Calculated properties

CuC3NH4I in No. 2 / r²SCAN+rVV10 / mean Bader basin volume V_Bader of N 12.8 Å3 / mean Bader basin volume V_Bader of H 6.2 Å3 / mean Bader basin volume V_Bader of Cu 14.3 Å3 / mean Bader basin volume V_Bader of C 9.1 Å3 / mean Bader basin volume V_Bader of I 43.8 Å3
C20H16Cl2O4 in No. 2 / r²SCAN+rVV10 / mean Bader basin volume V_Bader of C 9.8 Å3 / mean Bader basin volume V_Bader of H 6.0 Å3 / mean Bader basin volume V_Bader of O 15.0 Å3 / mean Bader basin volume V_Bader of Cl 29.5 Å3
BaNiIn3 in I4mm / r2SCAN meta-GGA / mean Bader basin volume V_Bader of Ba 27.4 Å3 / mean Bader basin volume V_Bader of Ni 19.6 Å3 / mean Bader basin volume V_Bader of In 27.4 Å3
Ba4PuN5 in I4 / r2SCAN meta-GGA / mean Bader basin volume V_Bader of Ba 25.6 Å3 / mean Bader basin volume V_Bader of Pu 15.8 Å3 / mean Bader basin volume V_Bader of N 16.8 Å3
NiPdCuSn in I-4m2 / r2SCAN meta-GGA / mean Bader basin volume V_Bader of Ni 12.4 Å3 / mean Bader basin volume V_Bader of Pd 16.5 Å3 / mean Bader basin volume V_Bader of Cu 11.9 Å3 / mean Bader basin volume V_Bader of Sn 15.9 Å3
Rb3Nb(O2)4 in No. 121 / r2SCAN meta-GGA / mean Bader basin volume V_Bader of Rb 25.2 Å3 / mean Bader basin volume V_Bader of Nb 8.9 Å3 / mean Bader basin volume V_Bader of O 14.5 Å3
Y3BiTe2 in Immm / r²SCAN+rVV10 / mean Bader basin volume V_Bader of Y 17.3 Å3 / mean Bader basin volume V_Bader of Bi 43.5 Å3 / mean Bader basin volume V_Bader of Te 41.2 Å3
Pt2HfO6 in P-31m / r2SCAN meta-GGA / mean Bader basin volume V_Bader of Pt 12.3 Å3 / mean Bader basin volume V_Bader of Hf 10.3 Å3 / mean Bader basin volume V_Bader of O 11.2 Å3
Ti2Pd2GaBi in I-42d / r2SCAN meta-GGA / mean Bader basin volume V_Bader of Ti 11.8 Å3 / mean Bader basin volume V_Bader of Pd 23.0 Å3 / mean Bader basin volume V_Bader of Ga 18.2 Å3 / mean Bader basin volume V_Bader of Bi 27.6 Å3
YCoAl3 in Pnma / r2SCAN meta-GGA / mean Bader basin volume V_Bader of Y 16.7 Å3 / mean Bader basin volume V_Bader of Co 29.6 Å3 / mean Bader basin volume V_Bader of Al 13.4 Å3
Ca3LaPt2 in No. 26 / r2SCAN meta-GGA / mean Bader basin volume V_Bader of Ca 15.7 Å3 / mean Bader basin volume V_Bader of La 26.2 Å3 / mean Bader basin volume V_Bader of Pt 44.0 Å3
ordered Cd0.5Zn0.5O in No. 8 / r2SCAN meta-GGA / mean Bader basin volume V_Bader of Cd 15.1 Å3 / mean Bader basin volume V_Bader of Zn 10.8 Å3 / mean Bader basin volume V_Bader of O 13.1 Å3
MgInSn in P2/m / r2SCAN meta-GGA / mean Bader basin volume V_Bader of Mg 8.2 Å3 / mean Bader basin volume V_Bader of In 29.8 Å3 / mean Bader basin volume V_Bader of Sn 35.5 Å3
Ni3AuSi6 in No. 166 / r2SCAN meta-GGA / mean Bader basin volume V_Bader of Ni 13.1 Å3 / mean Bader basin volume V_Bader of Au 21.4 Å3 / mean Bader basin volume V_Bader of Si 12.7 Å3
PrZn3 in No. 62 / r2SCAN meta-GGA / mean Bader basin volume V_Bader of Pr 21.5 Å3 / mean Bader basin volume V_Bader of Zn 19.0 Å3
CaCu6Sb2 in P4/mmm / r2SCAN meta-GGA / mean Bader basin volume V_Bader of Ca 15.3 Å3 / mean Bader basin volume V_Bader of Cu 13.2 Å3 / mean Bader basin volume V_Bader of Sb 31.1 Å3
La4Rh3Ga in No. 25 / r2SCAN meta-GGA / mean Bader basin volume V_Bader of La 23.4 Å3 / mean Bader basin volume V_Bader of Rh 26.7 Å3 / mean Bader basin volume V_Bader of Ga 24.1 Å3
Ca3CuAl3Ge2 in No. 189 / r2SCAN meta-GGA / mean Bader basin volume V_Bader of Ca 13.6 Å3 / mean Bader basin volume V_Bader of Cu 24.3 Å3 / mean Bader basin volume V_Bader of Al 16.9 Å3 / mean Bader basin volume V_Bader of Ge 33.1 Å3
Ti4W2Ge3C3 in No. 15 / r2SCAN meta-GGA / mean Bader basin volume V_Bader of Ti 9.1 Å3 / mean Bader basin volume V_Bader of W 14.2 Å3 / mean Bader basin volume V_Bader of Ge 19.7 Å3 / mean Bader basin volume V_Bader of C 11.5 Å3
Co3MnTe4 in No. 215 / r2SCAN meta-GGA / mean Bader basin volume V_Bader of Co 15.7 Å3 / mean Bader basin volume V_Bader of Mn 13.7 Å3 / mean Bader basin volume V_Bader of Te 37.2 Å3
RbInP2Se6 in P-1 / r²SCAN+rVV10 / mean Bader basin volume V_Bader of Rb 28.9 Å3 / mean Bader basin volume V_Bader of In 17.2 Å3 / mean Bader basin volume V_Bader of P 15.0 Å3 / mean Bader basin volume V_Bader of Se 33.2 Å3
FeNiPt6 in No. 123 / r2SCAN meta-GGA / mean Bader basin volume V_Bader of Fe 9.3 Å3 / mean Bader basin volume V_Bader of Ni 10.1 Å3 / mean Bader basin volume V_Bader of Pt 16.1 Å3
AuIn in No. 62 / r2SCAN meta-GGA / mean Bader basin volume V_Bader of Au 23.6 Å3 / mean Bader basin volume V_Bader of In 18.9 Å3
KSr3PtO6 in No. 167 / r2SCAN meta-GGA / mean Bader basin volume V_Bader of K 16.9 Å3 / mean Bader basin volume V_Bader of Sr 16.7 Å3 / mean Bader basin volume V_Bader of Pt 11.7 Å3 / mean Bader basin volume V_Bader of O 14.1 Å3
Cs2BaPu3O12 in No. 2 / r²SCAN+U / mean Bader basin volume V_Bader of Cs 36.9 Å3 / mean Bader basin volume V_Bader of Ba 23.7 Å3 / mean Bader basin volume V_Bader of Pu 13.6 Å3 / mean Bader basin volume V_Bader of O 15.6 Å3
Mn8Ge2B3 in No. 59 / r2SCAN meta-GGA / mean Bader basin volume V_Bader of Mn 10.9 Å3 / mean Bader basin volume V_Bader of Ge 17.7 Å3 / mean Bader basin volume V_Bader of B 9.1 Å3
Y2CrAgC in P4/mmm / r2SCAN meta-GGA / mean Bader basin volume V_Bader of Y 16.1 Å3 / mean Bader basin volume V_Bader of Cr 17.7 Å3 / mean Bader basin volume V_Bader of Ag 32.1 Å3 / mean Bader basin volume V_Bader of C 16.2 Å3
Na5AgCl6 in No. 12 / r2SCAN meta-GGA / mean Bader basin volume V_Bader of Na 9.1 Å3 / mean Bader basin volume V_Bader of Ag 20.0 Å3 / mean Bader basin volume V_Bader of Cl 32.9 Å3
Cs2TlAsBr6 in No. 225 / r²SCAN+rVV10 / mean Bader basin volume V_Bader of Cs 42.5 Å3 / mean Bader basin volume V_Bader of Tl 27.3 Å3 / mean Bader basin volume V_Bader of As 15.7 Å3 / mean Bader basin volume V_Bader of Br 39.5 Å3
Y2VPt3Si4 in P-4m2 / r2SCAN meta-GGA / mean Bader basin volume V_Bader of Y 15.0 Å3 / mean Bader basin volume V_Bader of V 12.1 Å3 / mean Bader basin volume V_Bader of Pt 25.3 Å3 / mean Bader basin volume V_Bader of Si 13.6 Å3
LaS in No. 194 / r²SCAN+rVV10 / mean Bader basin volume V_Bader of La 24.3 Å3 / mean Bader basin volume V_Bader of S 26.9 Å3
Sr8MgPd2 in No. 12 / r2SCAN meta-GGA / mean Bader basin volume V_Bader of Sr 31.3 Å3 / mean Bader basin volume V_Bader of Mg 77.3 Å3 / mean Bader basin volume V_Bader of Pd 57.2 Å3